Calculated properties

formula	space group	method	calculated largest energy gap near the Fermi level [eV]	calculated energy gap between occupied and unoccupied states [eV]
LiSrP	P4/nmm, no. 129	hybrid DFT (HSE06)	1.565	1.565